RPBE//r²SCAN+rVV10 gives the reaction TiCl4 → TiCl3* + Cl* (dissociative adsorption) on clean Re(0001) (1.05 nm² slab cell) (remark: not checked against measurements; other bonds change too) a reaction energy (from the separated reactants to the product) of -0.59 eV.
TASK on r²SCAN geometries gives the F-43m GaAs host with thallium incorporated at 3.12% of the gallium lattice positions (6.9×10²⁰ cm⁻³) (periodic neutral impurities, r2SCAN lattice of the undoped host, spin-orbit coupling neglected) (remark: not checked against measurements) a dopant scattering potential for electrons (rms matrix element times cell volume, between states 0.96 Å⁻¹ apart and 0.42 eV from the band edge) of 16 eV Å³.
HSE06 on r²SCAN geometries gives a Ga atom (neighbours O at 1.84, 1.86, 1.91 and 1.94 Å; nearest metal Ga at 2.81 Å; 4.01 Å from the defect) at an O vacancy with two H 3.0 Å away (charge +1; as H2; the missing O was bonded to 1 Ga and 2 Zn; the metals nearest to the vacant site are Ga at 1.8 Å, Zn at 2.6 Å, Zn at 2.8 Å, In at 3.1 Å and Ga at 3.7 Å) in amorphous InGaZnO4 of low density (4.75 g/cm³) (remark: not checked against measurements; a learned potential made the glass; the structure isn't a minimum in HSE06; this method's Ga and In couplings were 30 to 70% too small in two measured radicals; the isotropic part lacks core polarization; this form is never the stable one in HSE06) an isotropic ⁶⁹Ga hyperfine coupling of 33.4 MHz, a principal ⁶⁹Ga hyperfine value (smallest in size) of 32.1 MHz, a principal ⁶⁹Ga hyperfine value (middle in size) of 33.2 MHz and a principal ⁶⁹Ga hyperfine value (largest in size) of 35.1 MHz.
PBEsol gives N atoms dispersed at random in the lattice interstices of Ru<sub>2</sub>Al<sub>3</sub> (I4/mmm, tetragonal) (c = 6.0/100 per lattice site) a typical distance from N to the nearest N of 3.41 Å, a typical distance from N to the nearest Ru of 2.13 Å, a typical distance from N to the nearest Al of 1.86 Å, a typical distance from Ru to the nearest Ru of 3.04 Å, a typical distance from Ru to the nearest Al of 2.52 Å and a typical distance from Al to the nearest Al of 2.67 Å.
TASK gives a regular Si-Si bond with added 2 F near the interface of SiO<sub>2</sub> on Si<sub>0.75</sub>Ge<sub>0.25</sub>(001) strained to Si (1.5 angstroms inside the Si<sub>0.75</sub>Ge<sub>0.25</sub> from interface 1) (remark: one site in one model; one charge is only metastable; includes a wider rearrangement of the stack; the same calculation in HSE06 missed its lab check) a transition level above valence band of Si0.75Ge0.25 (+2/+1) of -0.25 eV.
r²SCAN on HSE06 geometries predicts that a pair made of magnesium at the zirconium position and an oxygen vacancy in monoclinic ZrO<sub>2</sub> (charge +1, spin 1/2, on the O site with 3 Zr at a mean 2.09 Å, about C1 symmetry, nucleus: Mg with 6 O at 2.06 to 2.19 Å, part of the defect, 2.19 Å from the atom with the most spin) (remark: this charge is never the stable one) has a quadrupole coupling eQVzz/h of ²⁵Mg of -8.14 MHz and a net spin on the atom (in its Voronoi cell) of -0.003 electrons.
HSE06 ΔSCF on r²SCAN+rVV10 geometries predicts that a surface Ti atom (bonded to 5 O, and to Cl of the adsorbate; 0.8 Å below the adsorbate-free surface's top heavy atom; one of 2 alike) beside intact adsorbed SiHCl3 on clean anatase TiO<sub>2</sub>(101) (at a coverage of 0.86/nm²) (remark: its lab check passed, but had no case like this; at best metastable, as a reacted form is lower; less sure for a transition metal in a compound) has a core-level Ti 2p3/2 binding-energy shift (relative to the substrate's own line) of -0.17 eV.
PBEsol ΔSCF on HSE06 geometries gives an N atom (bonded to 4 Ga at 1.95 to 1.97 Å; 3.2 Å from the defect's centre; 3.5 Å into the GaN from the interface) at an N vacancy (charge 0; spin moment 1 μB; 4.4 Å into the GaN from the interface) in a stack of (1-100) GaN capped with SiO<sub>2</sub> (remark: atoms' shifts narrowly missed their lab check; one small model of the interface) an initial-state part of the N 1s shift (relative to the mean line inside the GaN without the defect) of 0.03 eV and a final-state (screening) part of the N 1s shift (relative to the mean line inside the GaN without the defect) of -0.12 eV.